Calculated properties

* a-InGaZnO4 (low density, 5.53 g/cc), H atom (neighbours Ga at 1.64 Å (which has 3 O), Zn at 1.74 Å (4 O); nearest O at 2.54 and 2.68 Å) at an O vacancy holding two H (charge +2; as one H on metal and a hydroxyl; the missing O was bonded to 1 Ga and 2 Zn; nearest metals Ga at 2.1 Å, Zn at 2.2 Å, Zn at 2.5 Å, Zn at 3.3 Å and Ga at 3.9 Å): DFT (r2SCAN) (remark: such values missed their lab check, which had only other elements; a learned potential made the glass) C_Q (e²qQ/h) of ²H 0.077 MHz, electric-field-gradient (EFG) asymmetry η 0.26